ilmenite-type LiNbO3 (space group R-3), Mg substituting for Li, 1 in 8; PBE (remark: doubtful: it includes the strain energy of another functional's geometry); substitution energy E$_{sub}$ 0.22 eV
ordered Sn$_{0.25}$Si$_{0.25}$Ge$_{0.5}$ (space group P3m1, trigonal), gallium on the tin site, substituted fraction x = 1/9; PBEsol; substitution energy E$_{sub}$ -0.05 eV